## TaWGeSi3 (space group Amm2)
PET-OMat-S (machine-learned potential) results
remark: without LO-TO splitting
ω_max(Γ): 367 cm^-1

## HfZr2CN2 (space group I4mm), (110)-oriented surface, 6.9 Å thick
PBE results
DOS near E_F (about ±0.2 eV): 0.226 states/eV per atom